HSEsol gives tetragonal Ni$_{12}$AlP$_{3}$ (P4/mmm, no. 123) a density of electronic states g(E) within roughly 0.4 eV on either side of the Fermi level of 0.377 states/eV per atom.

DFT-LDA predicts that tetragonal Cr$_{5}$B$_{3}$ (I4/mcm, no. 140) (sheared by +3.38% between the [001] and [100] axes) has a density of electronic states g(E) within roughly 0.4 eV on either side of the Fermi level of 0.824 states/eV per atom.

LAK predicts that monoclinic Sn$_{3}$Si$_{3}$C$_{4}$Ge$_{2}$ (Cm, no. 8) (biaxially strained by +1.6% in the (001) plane) has a density of electronic states g(E) within roughly 0.4 eV on either side of the Fermi level of 0.085 states/eV per atom.

GGA-PBEsol predicts that trigonal Nb$_{3}$Fe$_{8}$Zn (P3m1, no. 156) (remark: not the ground state) has a density of electronic states g(E) within roughly 0.4 eV on either side of the Fermi level of 1.166 states/eV per atom, a near-E$_{F}$ spin polarization of -3.34 % and a maximum local spin moment of 1.187 μB.

r2SCAN meta-GGA gives cubic Sr$_{2}$NiTaO$_{6}$ (Fm$\bar{3}$m, no. 225) (spin-unpolarized) a density of electronic states g(E) within roughly 0.4 eV on either side of the Fermi level of 0.297 states/eV per atom and a total energy relative to the FM-initialised calculation of 421.6 meV per Ni atom.

GGA-PBEsol gives Sr7In3O2 (Cmmm) (+2% uniaxial strain along [100]) a density of electronic states g(E) within roughly 0.4 eV on either side of the Fermi level of 0.490 states/eV per atom, a strain energy E$_{s}$ of 1.571 meV per atom and a σ$_{uniaxial}$ (tensile > 0) of 0.937 GPa.

BEEF-vdW predicts that trigonal Ru$_{3}$Cu$_{2}$Co$_{7}$ (P3m1, no. 156) has a density of electronic states g(E) within roughly 0.4 eV on either side of the Fermi level of 1.016 states/eV per atom, a near-E$_{F}$ spin polarization of -30.85 % and a maximum local spin moment of 1.661 μB.

EV93 gives monoclinic Pt$_{5}$Ni$_{7}$ (P2, no. 3) a density of electronic states g(E) within roughly 0.4 eV on either side of the Fermi level of 1.311 states/eV per atom, a near-E$_{F}$ spin polarization of -57.98 % and a maximum local spin moment of 0.834 μB.